First-principles data

Formula	Space group	Case	Method	Remark	Result
Ruddlesden-Popper Sr$_{5}$Ti$_{4}$O$_{13}$ with Ti-site Zr substitution (x = 1/2 per formula unit)	-	σ = 0, SG P1, aristotype RP axes, a ≤ b	DFT (PBEsol)	not checked against measurements; functionals disagree on whether it's polar; the cell is polar, so this may be a frozen ferroelectric's response; includes local shifts around the defects	ionic polarization calculated from formal charges 2.8 μC/cm²
surface reaction SiClF$_{3}$_ads → SiF$_{3}$_ads + Cl_ads on NiSi(010) terminated by both Ni and Si atoms (axis convention b < a < c)	-	-	harmonic transition-state theory on rev-vdW-DF2	this method missed its lab check on barriers	log10 of the forward rate coefficient in s⁻¹ at 200 °C 7.6; log10 of the forward rate coefficient in s⁻¹ at 300 °C 8.4; log10 of the forward rate coefficient in s⁻¹ at 400 °C 8.9; log10 k$_{b}$ (s⁻¹ per site, unit coverages) at 300 °C 0.0; log10 of the reactive sticking coefficient at 300 °C -5.4
In-Ga-Zn oxide (amorphous, 1:4:1 metal atomic ratio)	-	In atom (neighbours O at 2.11, 2.13, 2.16, 2.23, 2.24 and 2.27 Å; nearest metal Ga at 3.03 Å; 5.25 Å from the defect) at an O vacancy (charge +1; the missing O was bonded to 2 Ga and 1 Zn; nearest metals Ga at 1.7 Å, Ga at 2.5 Å, Zn at 2.6 Å, Ga at 2.9 Å and Ga at 3.5 Å)	DFT (r2SCAN)	a learned potential made the glass; it may ionize in a larger cell; this form is never the stable one in HSE06	integrated s spin density within the atom's PAW sphere 0.004 electrons; p contribution to the atom's net spin in its projector augmented-wave (PAW) sphere 0.001 electrons; atomic d spin population ρ$_{d}$ within the PAW radius 0.000 electrons
amorphous In2O3	-	O atom (bonded to 4 In at 2.08 to 2.43 Å), defect-free, quenched sample 6	DFT (r2SCAN)	such values missed their lab check; a learned potential made the glass	¹⁷O C_Q 3.46 MHz; EFG tensor asymmetry 0.53
reaction Ir(Me-amd)(CO)2* → Ir(Me-amd)(CO)* + CO* on Ir(111) precovered with 15.5 Zn per nm²	-	1.61 nm² cell, Me-amd: N,N'-dimethylacetamidinate	rev-vdW-DF2	this method missed its lab check on clean surfaces' barriers	intrinsic activation energy of the surface step, from the adsorbed reactant 1.16 eV; transition-state energy referenced to the vapor-phase reactant -0.14 eV; ΔE$_{TS}$ relative to the clean surface (gas-phase reference for both) 3.18 eV
bare diamond(100)(2×1) in the symmetric-dimer configuration	-	etch step CHF3(g) → CF2 (near the surface, with no covalent bond to it) + F (on 1 C) + H (on 1 C) (CHF3 breaking its C-F bond), 1.01 nm² supercell	r2SCAN+rVV10	r2SCAN+rVV10's magnetism here may be an artefact; charges from the smooth valence density	net Bader charge on the atoms originating from the gas, with the products adsorbed -0.57 e
short-circuited TiN(111)/Hf$_{0.5}$Zr$_{0.5}$O$_{2}$(001)/TiN(111) capacitor with a polar Pca2_1 film and N-terminated electrodes	-	8 cation planes thick, ordered alloy, rock-salt TiN strained to fit the film, abrupt single-domain model, polarization counted from cubic fluorite, with 1 O removed for each outermost cation at its top interface	TASK on r2SCAN+rVV10 geometries	not checked against measurements; an electrode reconstructed; such voltages were far off in lab checks, mostly with the wrong sign	built-in potential V$_{bi}$ (n-type Schottky barrier at the top electrode minus that at the bottom, at D = 0) -1.44 V
the first transition state in the aqueous cleavage of the Zr-O bond of Zr(OH)3-OZr(OH)3 (a cluster model of ZrO2) by H2PO4⁻	-	3 further explicit waters, etchant at 1 mol/L, a path on which the metal first binds the new group; at this point: Zr-O forms and H transfer	ωB97M-V/SMD//B3LYP-D4	-	Wiberg bond index of the Zr–O bond to the leaving group 0.49; intrinsic atomic orbital partial charge on the central zirconium atom 1.80 e; IAO partial charge of the leaving oxygen atom -0.82 e; Wiberg index of the developing Zr···O bond 0.04
HI on I/Mo(321) at an I precoverage of 6.3 atoms/nm²	-	1.11 nm² surface supercell	RPBE//rev-vdW-DF2	the same calculation in rev-vdW-DF2 missed its lab check on clean surfaces; an adsorbed state may be short-lived	adsorption energy ΔE$_{ads}$ (exothermic negative) 0.22 eV; ΔE$_{ads}$ relative to the clean surface (positive = weaker adsorption) 0.64 eV
polar Pca2₁ phase of ZrO$_{2}$ with 6.25 cat.% La and compensating vacancies on 1.56% of O sites	-	lattice-matched to the polar phase's (001) plane under 0% biaxial strain, own minimum-energy orientation, cation disorder from a single Zr$_{30}$La$_{2}$O$_{63}$ SQS	DFT-LDA	not checked against measurements	calculated E$_{g}$ (counting any defect levels) 3.4 eV
diffusion of the pair of substitutional O and a vacancy on N sites along the Σ13 (510)[001] symmetric tilt grain boundary in rock-salt TiN	-	-	RPBE	not checked against measurements	segregation energy relative to the same defect in bulk TiN (negative = favourable) -0.40 eV
In-Ga-Zn oxide (amorphous, 2:3:1 metal atomic ratio)	-	O atom (neighbours Ga at 1.87 Å (which has 4 O), Ga at 1.93 Å (4 O), Ga at 1.94 Å (5 O); 2.69 Å from the defect) at an O vacancy (charge +2; the missing O was bonded to 1 In, 2 Ga and 1 Zn; nearest metals Zn at 2.2 Å, Ga at 2.3 Å, Ga at 2.3 Å, In at 2.5 Å and Ga at 3.3 Å)	HSE06 ΔSCF on r2SCAN geometries	not checked against measurements; a learned potential made the glass; includes a lasting rearrangement of the glass; without the cell's charged background, about 0.2 eV higher per unit of positive charge	O 1s core-level shift (CLS) from the mean O binding energy in the pristine film 0.92 eV
reactant complex of the gas-phase protolysis Ru(CH3)Cp(CO)2 + HCOOH → Ru(HCOO)(CH3)(CO)2 + CpH	-	multiplicity: singlet	PBE0-D3(BJ)//ωB97X-D3(BJ)	not checked against measurements	relative enthalpy at 298 K (vs. separated reactants) -24.3 kJ mol⁻¹
one Sr atom on free-standing monolayer 1T-ZrS2 with one S vacancy in the upper face	-	where it lands from below	r2SCAN+rVV10	-	Bader charge of Sr 1.57 e; m$_{Hirshfeld}$(Sr) 0.03 μB; total spin moment of the cell 2 μB; shortest strontium–sulfur distance 2.75 angstrom
SiH$_{3}$N(CH$_{3}$)$_{2}$* → N(CH$_{3}$)$_{2}$* + SiH$_{3}$* on Ni-precovered, Si-terminated NiSi$_{2}$(111) (15.6 Ni/nm²)	-	1.15 nm² surface supercell	optB88-vdW//rev-vdW-DF2	the same calculation in rev-vdW-DF2 missed its lab check on clean surfaces' barriers	intrinsic activation energy of the surface step, from the adsorbed reactant 1.22 eV; transition-state energy referenced to the vapor-phase reactant -0.97 eV
(001)-oriented monoclinic HfO$_{2}$ on amorphous SiO$_{2}$	-	O atom (bonded to 1 Si at 1.71 Å and 2 Hf at 2.11 to 2.17 Å; 3.4 Å from the defect's centre; at the interface) at interstitial H (charge +1; 1.5 Å into the amorphous SiO2 from the interface) in a stack	PBEsol ΔSCF on HSE06 geometries	atoms' shifts narrowly missed their lab check; one small model of the interface	O 1s binding energy shift with respect to the average peak position within the monoclinic HfO$_{2}$ without the defect 0.54 eV; initial-state contribution to the O 1s core-level shift relative to the average line inside defect-free monoclinic HfO$_{2}$ 0.07 eV; O 1s ΔBE, final-state part (ref. mean line inside defect-free m-HfO$_{2}$) 0.47 eV
P at the Σ17 (410) symmetric tilt grain boundary about [001] in fcc Cu	-	Cu-site substitution, solute areal density 1.26 nm⁻²	DFT (r2SCAN)	-	min. P-Cu interatomic distance, d$_{min}$ 2.26 angstrom; Bader charge q$_{B}$ of the P impurity -0.56 e; solute-induced expansion normal to the boundary (relative to the clean boundary) -0.01 angstrom
Ru(0001), with a quarter layer of O in hcp hollows (2×2)	-	Ti atom (bonded to 4 F, and to O of the surface) of intact adsorbed TiF4, coverage 0.99 per nm²	PBEsol ΔSCF on r2SCAN+rVV10 geometries	not checked against measurements; a bond of the surface opens; less sure for a transition metal in a compound	E$_{B}$(Ti 2p3/2) + Φ(adsorbate-free surface) − E$_{B}$(Ti 2p3/2 of Ti bonded to 4 F in gas-phase TiF$_{4}$) -5.26 eV
charge-compensated Al-doped tetragonal Hf$_{0.75}$Zr$_{0.25}$O$_{2}$ (P42/nmc) with Al on 6.25% of cation sites and vacancies on 1.56% of O sites	-	stress-free, Hf$_{23}$Zr$_{7}$Al$_{2}$O$_{63}$ SQS supercell, one configuration	DFT (PBEsol)	the same calculation in r2SCAN+rVV10 missed its lab check; the tetragonal cell is distorted, and is tetragonal only on average	relative energy (polar Pca2_1 phase = 0) 23.8 meV per formula unit
adsorbed Al(CH$_{3}$)$_{2}$F on Al-terminated NiAl(100)	-	-	r2SCAN+rVV10//rev-vdW-DF2	the same calculation in rev-vdW-DF2 missed its lab check on binding energies; some starts fell apart, so it may be short-lived	G$_{ads}$ (harmonic), 10 Pa, 200 °C -0.71 eV; G$_{ads}$ (harmonic), 10 Pa, 300 °C -0.45 eV; G$_{ads}$ (harmonic), 10 Pa, 400 °C -0.20 eV
aluminium nitride (AlN)	-	chromium on the aluminum site (Cr$_{\mathrm{Al}}$), q = -1, 4 unpaired e⁻, directional avg., excl. free-carrier scattering	HSE06 (partly with r2SCAN force constants) + T-matrix and Boltzmann transport	the same calculation in r2SCAN missed its lab check on dopants that give free carriers; the defect's scattering is probably a little low; leaves out scattering by the defect's spin or reorientation	defect density threshold for 10% suppression of κ$_{ph}$ at T = 300 K 3.4e+18 cm⁻³; defect density threshold for 50% suppression of κ$_{ph}$ at T = 300 K 6.1e+19 cm⁻³
gas-phase oxygen transfer Ir(EtCp)(CO) + N2O → IrO(EtCp)(CO) + N2	-	-	r2SCAN-D4//ωB97X-D3(BJ)	the same calculation in ωB97M-V missed its lab check on activation energies; strong spin-orbit coupling is left out; a far lower saddle may exist	enthalpy of the singlet transition state for step 2 of 2 relative to the separated reactants at 298 K -37.5 kJ mol⁻¹
amorphous ternary oxide containing indium and zinc in a mole ratio of 1 to 2	-	O atom (bonded to 4 Zn; 2.83 Å from the defect) at interstitial H (charge +1; as a hydroxyl; nearest metals Zn at 2.5 Å, In at 2.6 Å, Zn at 2.6 Å, Zn at 2.6 Å and In at 3.0 Å)	DFT (r2SCAN)	not checked against measurements; a learned potential made the glass; includes a lasting rearrangement of the glass; without the cell's charged background, about 0.2 eV higher per unit of positive charge; with the core hole its sign may differ	initial-state O 1s core-level binding energy shift relative to the O average in the defect-free film -0.22 eV; defect-induced initial-state shift in the O 1s binding energy of the same atom -0.62 eV
amorphous In-Zn oxide (In:Zn = 1:3)	-	Zn atom (bonded to 4 O; 3.73 Å from the defect) at an O vacancy (charge +2; the missing O was bonded to 1 In and 3 Zn; nearest metals Zn at 2.1 Å, Zn at 2.1 Å, In at 2.5 Å, Zn at 2.8 Å and In at 3.3 Å)	DFT (r2SCAN)	such values missed their lab check; a learned potential made the glass; the sign means little, as η is near 1	⁶⁷Zn C_Q -24.4 MHz; EFG tensor asymmetry 0.91
monoclinic gallia	-	cadmium on the gallium site (Cd$_{\mathrm{Ga}}$), charge +1, spin 1, on the Ga site with 6 O at a mean 2.00 Å, about Cs symmetry, nucleus: O with 3 Ga at 1.88 to 2.04 Å and 1 Cd at 2.20 Å, 2.78 Å from the atom with the most spin, mean of 2 alike	r2SCAN on HSE06 geometries	-	¹⁷O nuclear quadrupole coupling e²Qq/h -1.94 MHz; net spin within the atom's Voronoi cell 0.132 electrons
W	Im-3m	Mg on W's site at the ⟨100⟩ edge dislocation, Burgers vector ⟨100⟩, line along ⟨011⟩, glide plane (011), one defect per 8.9 Å of line	DFT (PBEsol)	-	d$_{NN}$(Mg) in the bulk 2.77 angstrom; Löwdin partial charge of Mg in bulk material 1.20 e
monoclinic zirconium oxide	P2$_{1}$/c	manganese on the zirconium site (Mn$_{\mathrm{Zr}}$), charge -1, spin 2, about C1 symmetry, nucleus: O with 1 Mn at 1.93 Å and 2 Zr at 2.06 Å, 1.93 Å from the atom with the most spin	hybrid DFT (HSE06)	-	isotropic ¹⁷O HFCC -0.11 MHz; anisotropic ¹⁷O hyperfine coupling constant b (A∥ = a + 2b) 2.17 MHz; ¹⁷O nuclear quadrupole coupling e²Qq/h -2.87 MHz; asymmetry parameter of the electric-field-gradient (EFG) tensor 0.44; net spin within the atom's Voronoi cell -0.016 electrons; PAW-sphere s spin population of the atom -0.001 electrons
clean m-HfO$_{2}$(-111)	-	N atom (in C6H4N3; bonded to C and N, and to Hf of the surface) of reacted benzotriazole (split into C6H4N3 (on Hf) and H (on O)), 0.76 nm⁻² coverage	r2SCAN ΔSCF on r2SCAN+rVV10 geometries	its lab check passed, but had no case like this; other products may be lower	N 1s binding energy (referenced to the vacuum level of the adsorbate-free surface, calibrated to one measured line) 404.41 eV
amorphous ternary oxide containing indium and gallium in a mole ratio of 1 to 2	-	Ga atom (with a share of the trapped electrons; neighbours O at 1.84, 1.90 and 1.93 Å; nearest metal Ga at 2.62 Å; 1.62 Å from the defect) at an O vacancy with one H 2.3 Å away (charge -1; as H on metal; the missing O was bonded to 1 In and 3 Ga; the metals nearest to the vacant site are Ga at 1.6 Å, Ga at 1.7 Å, Ga at 2.3 Å, In at 2.7 Å and Ga at 3.3 Å)	DFT (r2SCAN)	not checked against measurements; a learned potential made the glass; metals trap two of the electrons, and in HSE06 such forms are almost never as stable as charge +1; without the cell's charged background, about 0.2 eV higher per unit of positive charge; with the core hole its sign may differ	initial-state Ga 1s core-level binding energy shift relative to the Ga average in the defect-free film -0.07 eV; defect-induced initial-state shift in the Ga 1s binding energy of the same atom 0.14 eV
free-standing 4-cation-layer (10-10) slab of hexagonal P-3m1 La$_{2}$O$_{3}$	-	planes indexed in a 3.9 × 3.9 × 6.1 Å lattice, (2×1) surface mesh, loading of 5 H$_{2}$O/48 Å² on each face	r2SCAN+rVV10	not checked against measurements; sensitive to the arrangement of H; the k-mesh can miss a band edge	IP (average of both sides) 5.51 eV; mean of the top- and bottom-surface EAs 1.30 eV; calculated E$_{g}$ (counting any surface states) 4.2 eV
Cu2O	Pn-3m	Cl on O's site next to a vacancy of O, in its lowest form at each charge	HSEsol	not checked against measurements	(0/-) CTL above the VBM 1.39 eV; dε(0/-1)/dP, referenced to the VBM -14 meV/GPa; linear pressure coefficient of E$_{CBM}$ − ε(0/-1) 37 meV/GPa
gaseous VI3	-	name: vanadium triiodide	binary-encounter-Bethe (BEB) theory on G0W0 levels//ωB97X-D3(BJ)	not checked against measurements	total electron-impact ionization cross section at 70 eV 19.5 Å²; total electron-impact ionization cross section at 100 eV 18.0 Å²; total electron-impact ionization cross section at 200 eV 13.4 Å²; total electron-impact ionization cross section at 500 eV 7.55 Å²; total electron-impact ionization cross section at 1000 eV 4.50 Å²